Simulation summary

[PBEsol+DMFT] Fe7Ni2 in P-3m1, +1.2% biaxial strain in the (0001) plane: largest lasting moment of a d shell in the paramagnet = 2.066 μB, largest instantaneous moment of a d shell = 2.492 μB
[vdW-DF] HfTiAg in I4mm (remark: doubtful: it includes the strain energy of another functional's geometry): energy of formation = -0.05 eV per atom
[HSE06] ordered ScSe0.2S0.8 in R-3m: energy of formation = -1.98 eV per atom
[PBEsol] Ti5Pd in P4/mmm, +0.8% uniaxial deformation along [001]: density of states within about 0.2 eV of the Fermi level = 1.247 states/eV per atom, energy relative to the unstrained cell = 0.131 meV/atom, uniaxial stress, positive in tension = 0.590 GPa